DFT results

- monoclinic NaLiVO$_2$ in Cm, No. 8, +1.5% [010] uniaxial strain: MACE-MPA-0 (machine-learned potential) energy relative to the unstrained cell 1.042 meV/atom, uniaxial stress, positive in tension 1.656 GPa